Simulation summary

Within HISS, GeInNi (F-43m) is found to have an electronic density of states near the Fermi level (within about 0.2 eV) of 0.271 states/eV per atom and an average band velocity magnitude at E$_F$ of 11.71 10⁵ m/s. Within LC-ωPBE, Ra2ZrSnO6 (Fm-3m) is found to have a computed E$_g$ (direct) of 11.24 eV.